Computed values

| crystal | space group | case | theory | remark | result |
|---|---|---|---|---|---|
| gas-phase dissociative ionization e⁻ + AlCl2(NMe2) → AlCl2⁺ + NMe2 + 2 e⁻ | - | - | CCSD(T)//ωB97X-D3(BJ) | not checked against measurements | thermodynamic threshold energy at 0 K 11.90 eV |
| N vacancy in TiN(001)/a-HfO$_2$/TiN(001) | - | electrode termination layer at interface 1, number of Ti neighbours = 5, sheet density 8.6×10¹³/cm² | DFT-r2SCAN | one site in one model | smallest Ti-Ti separation across the vacancy 3.07 angstrom |
| atomic F adsorbed on AlN(10-10), with one F on each top Al and one H on each top N | - | at an adsorbate coverage of 1.08 per square nanometre | HSE06-D3//r2SCAN+rVV10 | not checked against measurements; a bond of the surface opens | E$_{ad}$ (negative values indicate attraction to the surface) -1.43 eV; adsorption energy relative to ½ F$_2$ -0.66 eV |
| 4H-SiC (P63mc) doped with 7.6×10²⁰ cm⁻³ Sb (1.56% of the Si sublattice) | - | periodic array of neutral dopants, site beside 4 C (hexagonal), at the undoped r2SCAN lattice, a competing form, moved to the site beside 4 C (quasi-cubic), site symmetry 3m | DFT-r2SCAN | not checked against measurements | E − E(preferred form, site symmetry 3m) 0.01 eV; average first-shell distance around antimony 2.060 angstrom; shortest bond length around Sb 2.059 angstrom; longest Sb nearest-neighbor bond length 2.063 angstrom; shift of Sb away from its nominal lattice site 0.01 angstrom |
| amorphous InGaZnO4 | - | O atom (bonded to 2 In and 2 Zn; 3.91 Å from the defect) at interstitial H (charge +1; as a hydroxyl; nearest metals In at 2.4 Å, In at 2.7 Å, Zn at 2.8 Å, Ga at 2.8 Å and In at 2.9 Å) | DFT-r2SCAN | such values missed their lab check; a learned potential made the glass | ¹⁷O quadrupolar coupling constant C_Q 1.47 MHz; EFG asymmetry parameter η 0.24 |
| cubic NiSi$_2$ | #225 | - | DFT-r2SCAN | not checked against measurements | bulk ballistic G/A along [011] (T = 300 K) 0.551 ×10¹⁵ S/m² |
| reaction Al(iPr-amd)(CH3)* → Al(CH3)* + iPr-amd* on Al-terminated θ-CuAl2(001) | - | iPr-amd: N,N'-diisopropylacetamidinate | RPBE//rev-vdW-DF2 | this method puts whole depositions too far uphill | ΔE of reaction with adsorbates at infinite separation -0.69 eV |
| a single Mo adatom on one layer of pseudomorphic Ir on Ru(0001) | - | - | r2SCAN+rVV10 | not checked against measurements; the added element's arrangement is assumed | lowest-barrier direction's hop activation energy 0.612 eV |
| borophosphosilicate glass (BPSG) with 3 B and 2 P atoms per 14 Si atoms (Si$_{28}$B$_6$P$_4$O$_{75}$ cell) | - | one He atom, most stable site in a single supercell, center 2.92 Å from the nearest unperturbed host atom, shortest guest–host distance d(He–O) = 2.94 Å | PBE0-D3(BJ) on r2SCAN+rVV10 geometries | not checked against measurements; the glass is a bond-switching model | dissolution energy (referenced to the free gas, negative if favorable) -0.05 eV |
| H$_3$PO$_4$-assisted hydrolysis of the Si–Si bond in the silicon cluster model Si(OH)$_3$-SiH$_3$ in aqueous solution | - | microsolvated by 3 extra waters, 1 mol/L etchant, associative route | LC-ωPBE-D3(BJ)/SMD//B3LYP-D4 | this method missed its lab check; in ωB97M-V/SMD it lies below a neighboring minimum, so is no barrier from that side | free energy of the Si–O bond-forming transition state TS1 relative to the isolated reactants at 25 °C 73.2 kJ/mol |
| otherwise H-terminated Si(110) | - | reaction I* + H* → HI(g) (recombinative desorption) at two bonded surface atoms (Si-I and Si-H), lateral cell area of 1.25 nm² | RPBE//r2SCAN+rVV10 | r2SCAN+rVV10 missed its lab check on barriers; other bonds change too | reverse activation barrier measured from the adsorbed final state 0.26 eV; E$_a$,overall incl. desorption (largest energy increase from any state to a later one) 2.60 eV |
| polar orthorhombic (Pca21) Hf$_{0.5}$Zr$_{0.5}$O$_2$ with Gd on 12.5% of the cation sites and compensating vacancies on 3.12% of the O sites | - | (111)-oriented film at +2% biaxial strain, single Hf$_{14}$Zr$_{14}$Gd$_4$O$_{62}$ special quasirandom structure | DFT-r2SCAN | not checked against measurements; the polar phase is strongly distorted | mean electronic dielectric constant 4.72 |
| non-crystalline Si$_3$N$_4$ with 4.3 surface NH$_2$ and 4.3 surface NH per square nanometer | - | reaction N-H* + Ru(EtCp)2 → N-Ru(EtCp)* + EtCpH (Ru(EtCp)2 = bis(ethylcyclopentadienyl)ruthenium) at a full inhibitor layer of dichlorodimethylsilane (bound by SiMe2Cl2 + H* → SiC2H6Cl* + HCl; 2.6 per nm²), less one molecule per cell,, slab cell with a surface area of 1.16 nm² | ωB97M-V//r2SCAN+rVV10 | not checked against measurements; its edge-sharing tetrahedra may be unusually reactive; one patch of a glass that a learned potential made; the slab has a lower form | E$_{TS}$ relative to the separated reactants 2.20 eV; reaction barrier from the adsorbed state 3.28 eV; change in transition-state energy due to the inhibitor (inhibited − uninhibited, most favorable site on each) 0.21 eV; ΔE$_r$ for forming the adsorbed products from the non-interacting reactants 1.05 eV; ΔE, separated reactants → separated products 1.99 eV |
| TiCl$_4$ on unpassivated Ge(111) (2×2) with adatoms and rest atoms | - | coverage 0.60 × 10¹⁴ cm⁻², molecular state | r2SCAN+rVV10 | at best metastable, as a reacted form is lower in r2SCAN+rVV10 | deformation energy of the surface 0.09 eV; adsorbate preparation energy 0.44 eV; adsorbate-slab interaction energy, excluding deformation energies -1.35 eV; ΔE$_c$,nl on adsorption (nonlocal dispersion term) -0.38 eV; ZPE change on adsorption 0.00 eV; ω$_{max}$ of the adsorbate (harmonic) 440 1/cm |
| gaseous MgCl(OEt) | - | name: chloro(ethoxo)magnesium | binary-encounter-Bethe (BEB) theory on Hartree-Fock orbitals with an ωB97M-V threshold | not checked against measurements | peak electron-impact TICS 13.0 Å²; energy of the electron-impact ionisation cross-section maximum 72 eV |
| SiO$_2$ (amorphous, surface OH: 4.1 nm⁻²) | - | band of the Si-O stretch of OH bonded to Si (mixed with the motion of the slab's own bonds; bend of OH bonded to Si; one mode per cell) at the reacting site after the step O-H* + O-SiCl3* → (O)2SiCl2* + HCl (earlier: SiCl4 binds at O-H and loses Cl as HCl), A$_{cell}$ = 1.5 nm² | DFT-PBEsol | not checked against measurements; one small patch, and a learned potential made the glass; the product may have lower forms; rough, from few k-points | IR intensity per cell summed over both in-plane directions 310 km/mol |